Simulation summary

r2SCAN+rVV10 and r2SCAN run on defect chalcopyrite cadmium aluminum selenide in I-4, tetragonal (remark: signs depend on the cell's orientation) finished: piezoelectric strain coefficient (d14) = -6.6 pC/N, piezoelectric strain coefficient (d15) = -1.8 pC/N, piezoelectric strain coefficient (d31) = -1.5 pC/N, piezoelectric strain coefficient (d36) = -7.7 pC/N
r2SCAN+U and HSE06 run on TbNi(SO4)(OH)3 in P2_12_12_1, orthorhombic (remark: signs depend on the cell's orientation) finished: piezoelectric strain coefficient (d14) = -3.2 pC/N, piezoelectric strain coefficient (d25) = -3.9 pC/N, piezoelectric strain coefficient (d36) = -1.2 pC/N
r2SCAN+U and HSE06 run on Cr4OF11 in P2 (remark: signs depend on the cell's orientation) finished: piezoelectric strain coefficient (d34) = 0.7 pC/N, piezoelectric strain coefficient (d36) = 0.0 pC/N
r2SCAN+rVV10 and r2SCAN run on BaAg2SnSe3S in P1, triclinic (remark: signs depend on the cell's orientation) finished: piezoelectric strain coefficient (d21) = 0.7 pC/N, piezoelectric strain coefficient (d22) = 2.3 pC/N, piezoelectric strain coefficient (d23) = -1.5 pC/N, piezoelectric strain coefficient (d24) = -1.4 pC/N, piezoelectric strain coefficient (d25) = 3.0 pC/N, piezoelectric strain coefficient (d26) = -6.0 pC/N
DFT-r2SCAN run on SrAg2GeSe2S2 in C2 (remark: signs depend on the cell's orientation) finished: piezoelectric strain coefficient (d34) = -18.6 pC/N, piezoelectric strain coefficient (d36) = 14.5 pC/N
r2SCAN+rVV10 and r2SCAN run on AsS2 in P21 (remark: signs depend on the cell's orientation) finished: piezoelectric strain coefficient (d14) = 0.8 pC/N, piezoelectric strain coefficient (d16) = -0.1 pC/N, piezoelectric strain coefficient (d21) = 1.6 pC/N, piezoelectric strain coefficient (d22) = -2.2 pC/N, piezoelectric strain coefficient (d23) = -1.1 pC/N, piezoelectric strain coefficient (d25) = 0.4 pC/N
r2SCAN+rVV10 and r2SCAN run on BaSrMgSb2 in Cmc2_1, orthorhombic (remark: signs depend on the cell's orientation) finished: piezoelectric strain coefficient (d15) = 2.0 pC/N, piezoelectric strain coefficient (d24) = 12.8 pC/N, piezoelectric strain coefficient (d31) = 3.1 pC/N, piezoelectric strain coefficient (d32) = 18.9 pC/N, piezoelectric strain coefficient (d33) = -34.3 pC/N
DFT-r2SCAN run on CuHg2BS4 in I-4, tetragonal (remark: signs depend on the cell's orientation) finished: piezoelectric strain coefficient (d14) = -15.8 pC/N, piezoelectric strain coefficient (d15) = -0.3 pC/N, piezoelectric strain coefficient (d31) = -2.9 pC/N, piezoelectric strain coefficient (d36) = 5.3 pC/N
r2SCAN+U and HSE06 run on TaV2O6 in P1, triclinic (remark: signs depend on the cell's orientation) finished: piezoelectric strain coefficient (d21) = 2.7 pC/N, piezoelectric strain coefficient (d22) = -2.7 pC/N, piezoelectric strain coefficient (d23) = -2.8 pC/N, piezoelectric strain coefficient (d24) = -1.9 pC/N, piezoelectric strain coefficient (d25) = 1.8 pC/N, piezoelectric strain coefficient (d26) = -8.1 pC/N
DFT-r2SCAN run on BaYSi4N7 in P6_3mc, hexagonal (remark: signs depend on the cell's orientation) finished: piezoelectric strain coefficient (d15) = -1.3 pC/N, piezoelectric strain coefficient (d31) = -0.7 pC/N, piezoelectric strain coefficient (d33) = 0.8 pC/N
r2SCAN+U and HSE06 run on Sc2Ti4O9 in Cc (remark: signs depend on the cell's orientation) finished: piezoelectric strain coefficient (d31) = -1.6 pC/N, piezoelectric strain coefficient (d32) = 0.7 pC/N, piezoelectric strain coefficient (d33) = 1.2 pC/N, piezoelectric strain coefficient (d35) = 0.7 pC/N
r2SCAN+rVV10 and r2SCAN run on ZrP2Se6 in R3, rhombohedral (remark: signs depend on the cell's orientation) finished: piezoelectric strain coefficient (d11) = 0.1 pC/N, piezoelectric strain coefficient (d14) = -2.0 pC/N, piezoelectric strain coefficient (d15) = 2.1 pC/N, piezoelectric strain coefficient (d22) = 2.6 pC/N, piezoelectric strain coefficient (d31) = 0.1 pC/N, piezoelectric strain coefficient (d33) = -0.6 pC/N
DFT-r2SCAN run on SrWN3 in P1, triclinic (remark: signs depend on the cell's orientation) finished: piezoelectric strain coefficient (d11) = -5.2 pC/N, piezoelectric strain coefficient (d12) = 4.8 pC/N, piezoelectric strain coefficient (d13) = -2.4 pC/N, piezoelectric strain coefficient (d14) = 5.6 pC/N, piezoelectric strain coefficient (d15) = 12.8 pC/N, piezoelectric strain coefficient (d16) = -15.9 pC/N
r2SCAN+U and HSE06 run on CrHfNbO6 in P4_2nm, tetragonal (remark: signs depend on the cell's orientation) finished: piezoelectric strain coefficient (d15) = -2.3 pC/N, piezoelectric strain coefficient (d31) = -0.8 pC/N, piezoelectric strain coefficient (d33) = 0.0 pC/N
DFT-r2SCAN run on SrGeTeO6 in P312, trigonal (remark: signs depend on the cell's orientation) finished: piezoelectric strain coefficient (d14) = -2.2 pC/N, piezoelectric strain coefficient (d22) = -0.8 pC/N
DFT-r2SCAN run on Na2PtS2 in Cmc21 (remark: signs depend on the cell's orientation) finished: piezoelectric strain coefficient (d15) = -6.3 pC/N, piezoelectric strain coefficient (d24) = -3.3 pC/N, piezoelectric strain coefficient (d31) = -0.1 pC/N, piezoelectric strain coefficient (d32) = 0.6 pC/N, piezoelectric strain coefficient (d33) = 1.0 pC/N
DFT-r2SCAN run on half-Heusler TaFeSb in F-43m (remark: signs depend on the cell's orientation) finished: piezoelectric strain coefficient (d14) = -18.9 pC/N
DFT-r2SCAN run on RhGeS in P2_1, monoclinic (remark: signs depend on the cell's orientation) finished: piezoelectric strain coefficient (d14) = -0.4 pC/N, piezoelectric strain coefficient (d16) = -1.0 pC/N, piezoelectric strain coefficient (d21) = -0.3 pC/N, piezoelectric strain coefficient (d22) = -0.6 pC/N, piezoelectric strain coefficient (d23) = 0.3 pC/N, piezoelectric strain coefficient (d25) = 1.9 pC/N
DFT-r2SCAN run on MgZrRhAl in F-43m (remark: signs depend on the cell's orientation) finished: piezoelectric strain coefficient (d14) = 11.7 pC/N
DFT-r2SCAN run on ScGeSbO6 in P4_2nm, tetragonal (remark: signs depend on the cell's orientation) finished: piezoelectric strain coefficient (d15) = 1.1 pC/N, piezoelectric strain coefficient (d31) = 0.1 pC/N, piezoelectric strain coefficient (d33) = -0.1 pC/N
r2SCAN+rVV10 and r2SCAN run on Cu2HgSiTe3S in Cm, monoclinic (remark: signs depend on the cell's orientation) finished: piezoelectric strain coefficient (d11) = 5.8 pC/N, piezoelectric strain coefficient (d12) = 1.6 pC/N, piezoelectric strain coefficient (d13) = -3.2 pC/N, piezoelectric strain coefficient (d15) = -11.6 pC/N, piezoelectric strain coefficient (d24) = 5.8 pC/N, piezoelectric strain coefficient (d26) = 2.7 pC/N
r2SCAN+U and HSE06 run on NiGeTaO6 in P4_2nm, tetragonal (remark: signs depend on the cell's orientation) finished: piezoelectric strain coefficient (d15) = 4.6 pC/N, piezoelectric strain coefficient (d31) = 0.5 pC/N, piezoelectric strain coefficient (d33) = 0.0 pC/N
r2SCAN+U and HSE06 run on rodolicoite (ferric orthophosphate) (remark: signs depend on the cell's orientation) finished: piezoelectric strain coefficient (d11) = 4.8 pC/N, piezoelectric strain coefficient (d14) = -1.4 pC/N
DFT-r2SCAN run on IrSiS in P2_1, monoclinic (remark: signs depend on the cell's orientation) finished: piezoelectric strain coefficient (d14) = -0.5 pC/N, piezoelectric strain coefficient (d16) = -1.2 pC/N, piezoelectric strain coefficient (d21) = -0.1 pC/N, piezoelectric strain coefficient (d22) = -0.5 pC/N, piezoelectric strain coefficient (d23) = 0.1 pC/N, piezoelectric strain coefficient (d25) = 1.0 pC/N